Calculated properties

r²SCAN+rVV10 predicts that the reaction Al(CH3)3(g) → Al(CH3)2* + CH3* (dissociative adsorption; Al(CH3)2 goes to the Ga atom and CH3 to the As atom) at two top atoms that face each other across a trough (bare Ga and bare As) on clean GaAs (110) (slab model with a 1.35 nm² lateral cell) has a zero-point energy correction to the activation energy from the adsorbed state of -0.03 eV, a ZPE correction to the apparent activation barrier, measured from the separated reactants of 0.01 eV, a ΔE_ZPE of adsorption, prior to reaction of 0.04 eV and a change in zero-point energy from the separated reactants to the product of 0.05 eV.
r²SCAN+rVV10 gives the reaction Cl* + SiMe3* → SiMe3Cl (ligand's removal by a reducing agent's fragment; following SiMe3Cl → SiMe3* + Cl*; the grafted Si is bonded to three Ta of the surface) on bare Ta(110) (1.23 nm² cell) a ZPE correction to the barrier of 0.03 eV and a ZPE(separated products) − ZPE(initial state) of 0.03 eV.
r²SCAN+rVV10 gives the etch step (*C)2(*CH)CH + HF(g) → (*C)(*CH)CHF + *CH (HF breaking the C-C back bond) on diamond(100)-(2×1), with one H on each dimer atom (1.01 nm² cell) a ZPE correction to the activation energy from the adsorbed state of 0.06 eV, a change in zero-point energy from the separated reactants to the transition state of 0.07 eV, a ΔZPE_ads (before reaction) of 0.01 eV and a ΔZPE_rxn (separated reactants → product) of 0.21 eV.
r²SCAN+rVV10 gives the reaction Ga(CH3)3(g) → Ga(CH3)2* + CH3* (dissociative adsorption) at two atoms of one trimer (bare As and bare As) on clean InAs(111)B-(2×2) surface (slab model with a 1.92 nm² lateral cell) a zero-point energy correction to the activation energy from the adsorbed state of 0.00 eV, a ZPE correction to the apparent activation barrier, measured from the separated reactants of 0.03 eV and a ΔE_ZPE of adsorption, prior to reaction of 0.04 eV.
r²SCAN+rVV10 predicts that the etch step (*Ge)(*GeF)2GeF + H2O(g) → (*Ge)(*GeF)2Ge(OH) + HF(g) (H2O replacing F) on slab of Ge(110) whose top-layer atoms are each capped with one F (simulation box with 1.36 nm² in-plane area) has a ZPE correction to the activation energy from the adsorbed state of 0.00 eV, a change in zero-point energy from the separated reactants to the transition state of 0.10 eV, a ΔZPE_ads (before reaction) of 0.11 eV and a ΔE_ZPE (separated reactants → separated products) of -0.01 eV.
r²SCAN+rVV10 gives the reaction N-GaMe2* + N2H4 → N-GaMe(NHNH2)* + CH4 (co-reactant's ligand exchange; following N-H* + GaMe3 → N-GaMe2* + CH4; the grafted Ga is bonded to one N and one NH2 of the surface) on β-Si3N4(0001) terminated with 6.0 NH2 and 6.0 NH groups per nm² (simulation box cross-sectional area: 1.50 nm2) a zero-point energy correction to the activation barrier from the adsorbed state of -0.15 eV, a ZPE(TS) − ZPE(separated reactants) of -0.12 eV, a ΔE_ZPE for reactant adsorption before reaction of 0.02 eV and a ZPE contribution to ΔE_rxn (separated products relative to separated reactants) of -0.04 eV.
r²SCAN+rVV10 predicts that the etch step (*O)2SiF2 + ClF3(g) → (*O)SiF3 + *OClF2 (ClF3 breaking the Si-O back bond) on α-quartz SiO2(0001) with 9.7 geminal silanols per nm² (1.44 nm² cell) has a ZPE correction to the activation energy from the adsorbed state of 0.00 eV, a change in zero-point energy from the separated reactants to the transition state of 0.02 eV, a ΔZPE_ads (before reaction) of 0.02 eV and a ΔZPE_rxn (separated reactants → product) of 0.04 eV.
r²SCAN+rVV10 predicts that the reaction Si-H* + SiMe3(NHSiMe3) → Si-NHSiMe3* + SiHMe3 (ligand's swap with surface hydrogen) on H:Si(100)-2×1 with both atoms of every dimer singly terminated (simulation box cross-sectional area: 1.18 nm2) has a zero-point energy correction to the activation barrier from the adsorbed state of -0.03 eV, a ZPE(TS) − ZPE(separated reactants) of -0.02 eV, a ΔE_ZPE for reactant adsorption before reaction of 0.00 eV and a ZPE contribution to ΔE_rxn (separated products relative to separated reactants) of 0.01 eV.
r²SCAN+rVV10 gives the ligand transfer Cl* + Al(CH3)3 → CH3* + AlCl(CH3)2, which hands CH3 to a top Co atom (originally bonded to 5 Cl) on CoCl2 (10-14) (periodic surface cell, 1.49 nm² in area) a zero-point correction to the activation barrier from the adsorbed state of -0.04 eV, a zero-point vibrational energy correction to the TS energy, with separated reactants as the zero of energy of -0.02 eV, a zero-point vibrational energy correction to the adsorption energy before reaction of 0.02 eV and a ZPVE correction to ΔE_rxn (separated products relative to separated reactants) of 0.00 eV.
r²SCAN+rVV10 predicts that the reaction H2O → OH* + H* (dissociative adsorption) on bare Cu(110) surface (slab model with a 1.08 nm² lateral cell) has a zero-point energy correction to the activation energy from the adsorbed state of -0.22 eV, a ZPE correction to the apparent activation barrier, measured from the separated reactants of -0.15 eV, a ΔE_ZPE of adsorption, prior to reaction of 0.07 eV and a change in zero-point energy from the separated reactants to the product of -0.05 eV.
r²SCAN+rVV10 gives the reaction Ga(C2H5)3(g) → Ga(C2H5)2* + C2H5* (dissociative adsorption; Ga(C2H5)2 goes to the In adatom and C2H5 to the In rest atom) at an adatom and the nearest rest atom (bare In and bare In) on clean InN(0001)-(2×2) surface with In adatoms (slab model with a 1.30 nm² lateral cell) a zero-point energy correction to the activation energy from the adsorbed state of -0.03 eV, a ZPE correction to the apparent activation barrier, measured from the separated reactants of -0.04 eV, a ΔE_ZPE of adsorption, prior to reaction of -0.01 eV and a change in zero-point energy from the separated reactants to the product of -0.01 eV.
r²SCAN+rVV10 gives the etch step (*Ge)(*Si)(*SiH)GeH + H2O(g) → (*Ge)(*Si)GeH(OH) + *SiH2 (H2O breaking the Ge-Si dimer bond) on (2×1)-reconstructed Si0.5Ge0.5(100) surface with each dimer atom terminated by one hydrogen atom (at the Ge initially bonded to H (1.54 Å), Si (2.40 Å), Si (2.46 Å) and Ge (2.44 Å), breaking its 2.46 Å bond, 1.22 nm² cell) (remark: one random arrangement of the alloy) a ZPE correction to the activation energy from the adsorbed state of -0.02 eV, a change in zero-point energy from the separated reactants to the transition state of 0.03 eV, a ΔZPE_ads (before reaction) of 0.05 eV and a ΔZPE_rxn (separated reactants → product) of -0.02 eV.
r²SCAN+rVV10 predicts that the etch step *Zn + *OH + HF(g) + HF(g) → *Zn-F + HF(g) + H2O(g) (HF turning OH into H2O, with a second HF as the proton's relay) on hydroxylated wz-ZnO(0001) with 5.6 bridging OH per nm² (simulation box with 1.08 nm² in-plane area) (remark: the polar slab has an unscreened field; the saddle covers only a later part of the step) has a zero-point correction to the activation barrier (from the start of the path) of -0.02 eV and a change in zero-point energy from the separated reactants to the transition state of 0.20 eV.
r²SCAN+rVV10 gives the reaction O-H* + O-Zr(NEt2)3* → (O)2Zr(NEt2)2* + HNEt2 (later ligand exchange; following O-H* + Zr(NEt2)4 → O-Zr(NEt2)3* + HNEt2; the grafted Zr is bonded to two O of the surface) on monoclinic ZrO2(-111) bearing 4.5 bridging OH per nm² (hydroxylated) (simulation box cross-sectional area: 1.33 nm2) a zero-point energy correction to the activation energy of -0.12 eV.
r²SCAN+rVV10 gives the ligand transfer F* + SiCl3(CH3) → Cl* + SiFCl2(CH3), which hands Cl to a top In atom (originally bonded to 3 O and 3 F) on fluorinated (111) surface of cubic bixbyite In2O3, 3.4 F atoms/nm² (periodic surface cell, 1.78 nm² in area) (remark: the reagent may bind far more strongly at the surface's O) a zero-point correction to the activation barrier from the adsorbed state of 0.01 eV and a zero-point vibrational energy correction to the adsorption energy before reaction of 0.02 eV.
r²SCAN+rVV10 predicts that the etch step CF3I(g) → CF3 (on 1 O) + I (on 1 Al), with the surface's O-Al and O-Al formed (CF3I breaking its C-I bond) on α-Al2O3 (0001) surface without adsorbates (simulation box with 1.37 nm² in-plane area) (remark: the saddle may be that of another motion) has a ZPE correction to the activation energy from the adsorbed state of 0.00 eV and a change in zero-point energy from the separated reactants to the transition state of 0.01 eV.